- LiBiHfTiO₆ (space group R3): DFT (PBEsol) (remark: doubtful: the cell and its end members may not have kept one structure) formation energy referenced to the R3 phases of LiBiTi₂O₆ and LiBiHf₂O₆ 10.39 meV/atom